DFT results

At the DFT-r2SCAN level, La2Au4Zn3Al (P-4m2) shows a real part of the dielectric function at 633 nm of -9.4 and an ε2 at 633 nm of 14. At the DFT-r2SCAN level, Zr8Co2Zn (C2/m) shows a real part of the dielectric function at 633 nm of 1.5 and an ε2 at 633 nm of 26.